- pristine Ru(0001), C atom (in C4H9S; bonded to 3 H and C) of reacted BuSH (split into C4H9S (on Ru) and H (on Ru)), areal coverage of 0.99 per square nanometer: RPBE ΔSCF on r2SCAN+rVV10 geometries (remark: not checked against measurements; other products may be lower) core-level C 1s binding-energy shift (relative to C bonded to 3 H and C in gaseous BuSH, after adding the adsorbate-free surface's work function) -1.15 eV
- regular Si-Si bond with added H near the interface of SiO2 on Si(001), z = 0.2 Å into amorphous SiO$_2$, with z = 0 at interface 2: r2SCAN meta-GGA (remark: one site in one model; the passivant doesn't stay bonded at the defect; the defect moves or rebonds away from this site; not checked against measurements) binding energy (positive = bound) relative to interstitial H located 7.1 Å into the Si, with the Fermi level at the Si valence band maximum 0.53 eV, energy released on capture of an interstitial H atom from 7.1 Å inside the Si with the Fermi level midway between the VBM and CBM of Si 0.53 eV
- pristine Mo(110), surface Mo atom (bonded to 10 Mo, and to 2 Cl and W of the adsorbate; 0.3 Å above the adsorbate-free surface's top heavy atom; one of 2 alike) beside reacted WCl5 (split into ClW (on Mo) and 4 × Cl (on Mo)), areal coverage of 0.89 per square nanometer: r2SCAN+rVV10 (remark: other products may be lower) lower end of the Mo–Mo bond-length range 2.72 Å, Mo-Mo bond length (max) 3.28 Å, min. Mo-Cl bond length (Cl in adsorbate) 2.59 Å, Mo-Cl bond length to adsorbate (max) 2.60 Å, Mo–W bond length to the adsorbate 2.68 Å
- the gas-phase dissociative ionization e⁻ + Al(SiCl3)Cl2 → AlCl2⁺ + SiCl3 + 2 e⁻: CCSD(T)//ωB97X-D3(BJ) (remark: not checked against measurements) 0 K thermochemical threshold energy 10.88 eV
- (0001) surface of cobalt carrying 4.8 Br per nm² on the terrace, etch step *CoBr + *Br → CoBr2(g) (the Co is an adatom, and takes Br from the terrace), surface unit cell of 0.84 nm²: r2SCAN+rVV10 (remark: not checked against measurements; the product is barely a minimum) activation energy of the reverse reaction, measured from the adsorbed products 0.00 eV
- TiN(111), with a full layer of F in the places of the next N: r2SCAN+rVV10 (remark: an idealized termination) E$_{vac}$ − E$_F$ 4.33 eV
- gas-phase reaction WO2Cl2 + HF → WO2FCl + HCl: PBE0-D3(BJ) imaginary frequency of the transition state (absolute value) 496 cm⁻¹, F-H distance of the breaking bond at the TS 1.243 Å, W-Cl distance of the breaking bond at the TS 2.611 Å, r‡(Cl···H), forming 1.462 Å, r‡(W···F), forming 2.032 Å
- bis(hexafluoroacetylacetonato)palladium adsorbed on α-cristobalite SiO2(101) with 4.9 single silanols per nm², undissociated, 0.61 molecules/nm²: rev-vdW-DF2//r2SCAN+rVV10 (remark: the same calculation in r2SCAN+rVV10 missed its lab check) adsorption energy (negative if bound) -0.96 eV
- amorphous Si$_2$N$_2$O surface terminated with 1.7 NH$_2$, 3.4 OH and 3.4 NH groups per nm², reaction O-H* + B2H6 → O-BH2* + BH3* + H2 (with further changes of bonds), 1.18 nm² surface unit cell: r2SCAN+rVV10 (remark: not checked against measurements; its edge-sharing tetrahedra may be unusually reactive; one patch of a glass that a learned potential made; other bonds change too; the slab has a lower form) net reaction energy with reactants and products at infinite separation -0.33 eV
- amorphous In-Ga-Zn-O (In:Ga:Zn = 2:2:1), 28 In atoms, pristine, quenched model 7: r2SCAN meta-GGA (remark: not checked against measurements; a learned potential made the glass) atom-to-atom spread (1σ) of the initial-state In 1s shift 0.28 eV, most negative In 1s core-level binding-energy shift from the average (initial-state approximation) -0.67 eV, most positive initial-state In 1s chemical shift from the average binding energy of these indium atoms 0.69 eV
- rutile TiO2 [P42/mnm], vacancy of Ti next to interstitial H, charge -3, atom: O with 2 Ti at 1.80 to 1.81 Å, 2.1 Å from the defect: r2SCAN ΔSCF (remark: such values missed their lab check) O 1s XPS chemical shift relative to the defect-free host -0.41 eV, O 1s initial-state CLS vs. defect-free bulk -0.33 eV, final-state contribution to the O 1s core-level shift relative to the perfect crystal -0.08 eV
- otherwise H-passivated 4H-SiC(0001) surface with bilayer-high steps, reaction GeH4(g) → GeH3* + H* (dissociative adsorption; GeH3 goes to the C atom and H to the Si atom) at an atom of a step's edge and the lower terrace's nearest (bare C and bare Si), surface cell area 2.62 nm²: r2SCAN+rVV10 (remark: not checked against measurements) energy of adsorption before reaction, with negative values for bound states -0.22 eV, overall reaction energy, from the separated reactants to the product -3.08 eV